DFT results

fcc Rh
functional: r2SCAN+rVV10
total magnetic moment per atom: 0.00 μB/atom